{"formula": "interstitial carbon close to the interface of Al2O3 with the (0001) face of 4H-SiC", "case": "2.8 Å into the amorphous Al2O3 from interface 1, the Si face, (0001), of 4H-SiC against Al2O3, bonded to 1 Al + 2 O at charge +2, bonded to 2 Al + 1 H + 1 O at charge -2", "xc": "TASK", "remark": "one site in one model; shallow levels aren't counted; its rebonding leaves an atom further out short of a bond; the defect moves or rebonds away from this site; its depth differs with its charge", "favored charge state with the Fermi energy at the 4H-SiC VBM [e]": 2, "stable charge state at the CBM of 4H-SiC [e]": -2}
{"formula": "surface reaction SiHCl2_ads → SiHCl_ads + Cl_ads on single-crystal Rh(100)", "xc": "rev-vdW-DF2", "remark": "this method missed its lab check; further bonds break past the saddle", "activation barrier relative to the adsorbed reactant [eV]": 0.01}
{"formula": "monoclinic HfO2", "sg": "P21/c, #14", "case": "Mg–Y defect pair (Mg(Hf)–Y(Hf)), charge 0, spin 1/2, about C1 symmetry, nucleus: Y with 7 O at 2.16 to 2.39 Å, part of the defect, 3.23 Å from the atom with the most spin", "xc": "PBEsol on HSE06 geometries", "spin-up minus spin-down electron count in the atom's Voronoi cell [electrons]": 0.004}
{"formula": "amorphous GaZnO_x (Ga/Zn = 5/1)", "case": "O atom (bonded to 3 Ga; 2.60 Å from the defect) (the higher in coupling of 2 such) at an O vacancy with one H 2.4 Å away (charge -1; as H on metal; the missing O was bonded to 2 Ga and 1 Zn; the metals nearest to the vacant site are Ga at 1.5 Å, Zn at 1.7 Å, Ga at 2.1 Å, Ga at 2.6 Å and Ga at 2.9 Å)", "xc": "LAK on r²SCAN geometries", "remark": "such values missed their lab check; a learned potential made the glass; metals trap two of the electrons", "C_Q (e²qQ/h) of ¹⁷O [MHz]": 5.91}
{"formula": "isolated Ga atom on defective free-standing ML 1H-MoTe2 (one V_Te, upper Te sublayer)", "xc": "RPBE on r²SCAN+rVV10 geometries", "remark": "the same calculation in r2SCAN+rVV10 missed its lab check", "binding strength at the deepest site, measured from the isolated atom (positive if bound) [eV]": 2.47, "relative energy of the permeation transition state (reference: isolated atom) [eV]": 0.81, "ΔE at the most stable site, relative to an adatom on the defect-free sheet [eV]": -1.71, "transition-state energy for passing through the sheet, relative to an adatom on the pristine sheet [eV]": 1.57}
{"formula": "hydroxylated α-Al2O3(0001), with 15.3 bridging OH per nm²", "case": "intact adsorbed HF, coverage 0.73 per nm²", "xc": "r²SCAN on r²SCAN+rVV10 geometries", "change in the vacuum energy level from the adsorbate-free to the adsorbate-covered surface [eV]": 0.51}
{"formula": "amorphous InZnO_x (In/Zn = 2/1)", "case": "O atom (bonded to 1 In and 3 Zn; to 2 In and 2 Zn without the defect; 3.47 Å from the defect) at an O vacancy (charge 0; the missing O was bonded to 3 In; nearest metals In at 1.7 Å, In at 2.3 Å, In at 2.5 Å, In at 3.0 Å and In at 3.2 Å)", "xc": "LAK on r²SCAN geometries", "remark": "such values missed their lab check; a learned potential made the glass; the structure isn't a minimum in HSE06", "C_Q (e²qQ/h) of ¹⁷O [MHz]": 3.99}
{"formula": "NiAl (CsCl-type) Σ7(321)[-111] STGB with Cu substituted for Ni", "case": "GB solute coverage = 3.26 atoms nm⁻²", "xc": "LAK + Landauer transport", "remark": "the same calculation in r2SCAN missed its lab check on pure metals' clean boundaries; may not be converged", "RA_doped − RA_clean [fΩ m²]": -0.001, "areal resistance [fΩ m²]": 0.789, "average electron reflection coefficient [%]": 45.2, "ballistic Landauer conductance per unit area [×10¹⁵ S/m²]": 0.5720}
{"formula": "bare (110) surface of GaAs", "case": "etch step PF3(g) → F (on 1 Ga) + PF2 (on 1 As) (PF3 breaking its P-F bond), 1.35 nm² supercell", "xc": "r²SCAN+rVV10", "zero-point energy correction to the barrier relative to the adsorbed reactant [eV]": -0.04, "zero-point correction to the barrier measured from the separated reactants [eV]": 0.00, "zero-point contribution to the adsorption energy of the reactant [eV]": 0.03, "ΔE_ZPE for forming the product from the separated reactants [eV]": 0.00}
{"formula": "Be-Zr co-doped wurtzite GaN with 25% Be and 25% Zr on the cation sites", "case": "zero stress, one Ga24Be12Zr12N48 special quasirandom structure (SQS)", "xc": "r2SCAN meta-GGA", "remark": "not checked against measurements", "thickness-mode electromechanical coupling coefficient kt² [%]": 6.5}
{"formula": "wurtzite AlN", "case": "O–Y defect pair (O(N)–Y(Al)), charge 0, spin 1/2, about C1 symmetry, nucleus: Al with 3 N at 1.90 to 1.92 Å and 1 O at 2.01 Å, with the most spin", "xc": "HSE06 hybrid DFT", "remark": "this charge is never the stable one; the isotropic part lacks core polarization", "smallest-magnitude principal component of A(²⁷Al) [MHz]": 204, "aluminum-27 A-tensor principal value ranked second by magnitude [MHz]": 205, "aluminum-27 A-tensor principal value with the largest magnitude [MHz]": 266}
{"formula": "(0001) surface of α (corundum, R-3c) Ga2O3", "case": "water chemical potential of -1.5 eV referenced to the isolated H2O molecule at 0 K, most stable termination found", "xc": "r²SCAN+rVV10", "remark": "not checked against measurements", "surface free energy [J m⁻²]": 1.50, "water coverage [H2O per nm²]": 0}
{"formula": "initially bare cubic TaN(100), then modified (added Cl: 7.8 per nm²)", "case": "recoil ejection of Cl from the surface, chlorine at the very top of the slab, attached through 1 Cl–Ta bond, recoiling perpendicularly outward, 0 K, 0.77 nm² cell", "xc": "r2SCAN meta-GGA", "pre-recoil Cl–Ta bond distance between the kicked species and the surface [Å]": 2.30, "atoms-in-molecules (AIM) charge on the kicked Cl before the impulse [e]": -0.51, "pre-recoil average Bader net charge of the tantalum atoms bonded to it [e]": 2.14}
{"formula": "zircon (ZrSiO4)", "case": "Al–P defect pair (Al(Si)–P(Si)), charge +1, spin 1/2, about Cs symmetry, nucleus: Zr with 8 O at 2.12 to 2.34 Å, 2.34 Å from the atom with the most spin", "xc": "DD-PBE0 on HSE06 geometries", "remark": "the isotropic part lacks core polarization", "⁹¹Zr anisotropic hyperfine coupling constant b (A∥ = a + 2b) [MHz]": 0.36}
{"formula": "the reaction SiF4* → SiF3* + F* on Si-terminated tetragonal WSi2(112) precovered with 14.5 Si per nm²", "case": "1.24 nm² cell", "xc": "harmonic transition-state theory on rev-vdW-DF2", "remark": "this method missed its lab check on clean surfaces' barriers; the surface itself rearranges; an adsorbed state may be short-lived; the barrier may be far too high, as the path may not begin at the reactant's lowest pose; the search may have missed a lower arrangement of the layer; DFT didn't follow the whole path", "log10 k_b (s⁻¹ per site, unit coverages) at 300 °C": -2.8}
{"formula": "adsorbed 4-atom Mg cluster on the bare NiSi(010) surface, indexed in Pnma with the shortest axis as b", "xc": "r²SCAN+rVV10", "remark": "the thin slab distorts; the surface is metastable, as it has a lower form; this method missed its lab check; reactions weren't searched for, so a lower one may exist", "relative energy of the surface-bond-cleaving geometry versus the lowest-lying intact geometry [eV]": 0.03}